When Y5Tl3 (space group P63/mcm) is calculated with r2SCAN meta-GGA, the volume is 29.3 Å³ per atom.